| crystal | symmetry | theory | result |
|---|---|---|---|
| MnCo4Zn | C2/m | r²SCAN + spin-orbit coupling | magnetocrystalline anisotropy constant 0.20 MJ/m³; magnetocrystalline anisotropy (MCA) 0.018 meV per magnetic atom; anisotropy field 0.29 T; magnetic hardness parameter κ 0.29; theoretical (BH)_max 339 kJ/m³ |
| VMn2CoIr2Ga2 | P-4m2 | r²SCAN + spin-orbit coupling | magnetocrystalline anisotropy constant -0.79 MJ/m³; magnetocrystalline anisotropy (MCA) -0.13 meV per magnetic atom |
| Ca₂AlCrO₅ | Ima2, orthorhombic | r²SCAN + spin-orbit coupling | magnetocrystalline anisotropy constant 0.025 MJ/m³; magnetocrystalline anisotropy (MCA) 0.016 meV per magnetic atom |
| Pd₆PtAg | P4/mmm, tetragonal | r²SCAN + spin-orbit coupling | magnetocrystalline anisotropy constant -1.69 MJ/m³; magnetocrystalline anisotropy (MCA) -0.18 meV per magnetic atom |
| Sc₂MnIn | P4/mmm, tetragonal | r²SCAN + spin-orbit coupling | magnetocrystalline anisotropy constant 0.10 MJ/m³; magnetocrystalline anisotropy (MCA) 0.055 meV per magnetic atom; anisotropy field 0.63 T; magnetic hardness parameter κ 0.87; theoretical (BH)_max 35 kJ/m³ |
| NbMnNiPt | Pmmm | r²SCAN + spin-orbit coupling | magnetocrystalline anisotropy constant 0.35 MJ/m³; magnetocrystalline anisotropy (MCA) 0.12 meV per magnetic atom; anisotropy field 2.2 T; magnetic hardness parameter κ 1.69; theoretical (BH)_max 31 kJ/m³ |
| Mn₆CoIr | Amm2, orthorhombic | r²SCAN + spin-orbit coupling | magnetocrystalline anisotropy constant 1.51 MJ/m³; magnetocrystalline anisotropy (MCA) 0.15 meV per magnetic atom; anisotropy field 4.1 T; magnetic hardness parameter κ 1.48; theoretical (BH)_max 172 kJ/m³ |
| MnNi₂PdPt | P2₁/m, monoclinic | r²SCAN + spin-orbit coupling | magnetocrystalline anisotropy constant 1.20 MJ/m³; magnetocrystalline anisotropy (MCA) 0.17 meV per magnetic atom; anisotropy field 2.8 T; magnetic hardness parameter κ 1.14; theoretical (BH)_max 233 kJ/m³ |